## LiCoOSe (space group R3m), 6 GPa
PBE+U results
effective mass of electrons: 2.19 m_e

## ordered Ga0.5Al0.5Sb (space group Pmc21)
AM05 results
remark: doubtful
effective mass of electrons: 0.05 m_e

## PbSbS2Br (space group C2/m), -1% uniaxial strain along [100]
WC results
effective mass of electrons: 0.29 m_e

## α-CsPbI3
PBE+D3 results
effective mass of electrons: 0.14 m_e

## orthorhombic SiSe2, biaxial ε∥ = -1.5%, (001) plane
rev-vdW-DF2 results
effective mass of electrons: 0.54 m_e

## GaAl5As6 (space group Pmm2), biaxial ε∥ = +3%, (001) plane
PBE+D4 results
effective mass of electrons: 0.08 m_e

## PbTiBr6, two-dimensional structure, +3.2% uniaxial strain along the shortest lattice vector
GLLB-SC results
remark: doubtful
effective mass of electrons: 3.21 m_e

## InGaAl4N6 (space group P3m1), at 2.5 GPa
PBEsol results
effective mass of electrons: 0.30 m_e

## ordered Cd0.5Zn0.5S0.5Se0.5 (space group Pmm2), +3.6% axial strain in the [010] direction
PBEsol results
effective mass of electrons: 0.10 m_e

## Al6P5As (space group C222)
r2SCAN results
effective mass of electrons: 0.32 m_e

## ordered ZnSe0.25S0.75 (space group P-43m)
SCAN results
effective mass of electrons: 0.18 m_e

## Sc3AlO6 (space group R32)
PBEsol results
remark: doubtful
effective mass of electrons: 5.41 m_e